Computed values

r²SCAN+D4 run on Zr2PTe2 in R-3m, (0001) face finished: E_vac − EF = 5.2 eV
HSE06 with spin-orbit coupling where it matters, at 300 K run on AlSiP in P3m1 finished: hole density-of-states effective mass (HSE06) = 0.91 m_e
r²SCAN+rVV10 run on Mg4BeSe5 in I-4 finished: V/N = 24 Å^3/atom
HSE06+D3 run on WOCl2 in C2/m finished: enthalpy of formation = -1.3 eV/atom [experiment: WOCl2 (phase not stated): formation enthalpy -648 kJ/mol (298 K)]